Task: estimate the r²SCAN result for H interstitial near the amorphous HfO2/amorphous SiO2 interface (d = 5.5 Å from interface 2 into a-HfO2, bonding: 1 O (q = +2), 3 Hf (q = -1)) (remark: one site in one model; one charge is only metastable; the glass itself may hold the carrier; a charge may be bound only by the small cell; the same calculation in HSE06 missed its lab check).
Answer: ε(+2/+1) − E_VBM, a-HfO2 -0.79 eV

Q: What does r²SCAN give for an O vacancy near the interface of amorphous HfO2 on amorphous Al2O3 (0.5 Å into the amorphous HfO2 from interface 2, at a site bonded to 1 Al + 3 Hf) (remark: one site in one model; a metastable level in HSE06; not converged with the cell's size; the same calculation in HSE06 missed its lab check)?
A: The ε(-1/-2) − E_VBM, a-HfO2 is 3.14 eV.